minium (Pb₃O₄), V_Pb[0] center (3-fold site), 28 atoms/cell; PBEsol; mean outward shift of the defect site's first shell of neighbours: -0.100 Å; largest shift of a host atom: 1.278 Å
Ba₂ZrTiO₆ (No. 225), Ti_Zr[0] center, 40 atoms/cell; r2SCAN; mean outward shift of the defect site's first shell of neighbours: -0.075 Å; largest shift of a host atom: 0.159 Å
Al2SeS (P-6m2), neutral Se-on-S antisite, 32-atom cell; PBE+D3(BJ); mean outward shift of the defect site's first shell of neighbours: 0.045 Å; largest shift of a host atom: 0.045 Å
LiSb (No. 123), V_Sb[0] center, 32 atoms/cell; r2SCAN; mean outward shift of the defect site's first shell of neighbours: -0.027 Å; largest shift of a host atom: 0.114 Å
WGeSi (No. 12), Si_Ge[0] center, 36 atoms/cell; r2SCAN; mean outward shift of the defect site's first shell of neighbours: -0.023 Å; largest shift of a host atom: 0.028 Å
PbSi4Ge5 (I-4), neutral Pb-on-Ge antisite (next to 4 Si), 30-atom cell; PBEsol; mean outward shift of the defect site's first shell of neighbours: 0.183 Å; largest shift of a host atom: 0.184 Å
B20 CoGe (No. 198), V_Ge[0] center, 32 atoms/cell; PBEsol; mean outward shift of the defect site's first shell of neighbours: -0.033 Å; largest shift of a host atom: 0.142 Å
Ru₂Pt (No. 71), V_Ru[0] center, 27 atoms/cell; r2SCAN; mean outward shift of the defect site's first shell of neighbours: 0.007 Å; largest shift of a host atom: 0.080 Å
GaAl₂N₃ (No. 8), V_N[0] center (site 1 of 6), 36 atoms/cell; PBE; mean outward shift of the defect site's first shell of neighbours: -0.052 Å; largest shift of a host atom: 0.137 Å
Cd₃ZnTe₄ (No. 156), Cd_Zn[0] center, 32 atoms/cell; PBE; mean outward shift of the defect site's first shell of neighbours: 0.124 Å; largest shift of a host atom: 0.140 Å
Al2AsSb (P1), neutral Sb-on-Al antisite (site 4 of 6), 24-atom cell; PBEsol; mean outward shift of the defect site's first shell of neighbours: 0.233 Å; largest shift of a host atom: 0.771 Å
α-SnO, V_Sn[0] center, 32 atoms/cell; PBE+D3(BJ); mean outward shift of the defect site's first shell of neighbours: 0.186 Å; largest shift of a host atom: 0.187 Å
CuBiOTe (No. 129), V_Te[0] center, 32 atoms/cell; PBE; mean outward shift of the defect site's first shell of neighbours: -0.319 Å; largest shift of a host atom: 0.321 Å
Ga₂AlAs₃ (No. 4), Al_As[0] center (next to 1 Al and 3 Ga), 24 atoms/cell; r2SCAN; mean outward shift of the defect site's first shell of neighbours: 0.047 Å; largest shift of a host atom: 0.119 Å
SrCa (No. 123), V_Ca[0] center, 32 atoms/cell; r2SCAN; mean outward shift of the defect site's first shell of neighbours: 0.016 Å; largest shift of a host atom: 0.103 Å
Sc₃InN₄ (No. 139), V_Sc[0] center (site 2 of 2), 32 atoms/cell; PBEsol; mean outward shift of the defect site's first shell of neighbours: 0.119 Å; largest shift of a host atom: 0.128 Å
SnSi₃Ge₄ (No. 115), Ge_Sn[0] center, 32 atoms/cell; PBE; mean outward shift of the defect site's first shell of neighbours: -0.124 Å; largest shift of a host atom: 0.125 Å
CuGeAs (No. 216), As_Cu[0] center, 24 atoms/cell; LDA; mean outward shift of the defect site's first shell of neighbours: 0.133 Å; largest shift of a host atom: 0.139 Å
ilmenite-type MgGeO₃, V_Mg[0] center, 40 atoms/cell; PBEsol; mean outward shift of the defect site's first shell of neighbours: 0.088 Å; largest shift of a host atom: 0.116 Å
rock salt CsF (No. 225), V_F[0] center, 32 atoms/cell; PBEsol; mean outward shift of the defect site's first shell of neighbours: 0.102 Å; largest shift of a host atom: 0.102 Å
Na₂Li₄CdCl₈ (No. 139), Cl_Li[0] center, 30 atoms/cell; PBE; mean outward shift of the defect site's first shell of neighbours: 0.231 Å; largest shift of a host atom: 0.743 Å
zinc blende GaP, V_P[0] center, 32 atoms/cell; PBE; mean outward shift of the defect site's first shell of neighbours: -0.164 Å; largest shift of a host atom: 0.164 Å
brucite (H₂MgO₂), V_O[0] center, 45 atoms/cell; r²SCAN+rVV10; mean outward shift of the defect site's first shell of neighbours: -0.922 Å; largest shift of a host atom: 0.922 Å
TaW6Mo (R-3m), neutral Mo vacancy, 32-atom cell; r2SCAN; mean outward shift of the defect site's first shell of neighbours: -0.031 Å; largest shift of a host atom: 0.042 Å